Calculated properties

Crystal  System  Theory  Remark  Shortest Ag–C interatomic distance [angstrom]  2nd to 3rd shortest Ag–C interatomic distance [angstrom]  4th shortest Ag–C interatomic distance [angstrom]
4H-SiC  Ag_Si, 4H polytype, hexagonal (h) Si site, charge -1, 2 unpaired electrons  r2SCAN  rough, as its electronic state depends on the k-points  2.13  2.14  2.15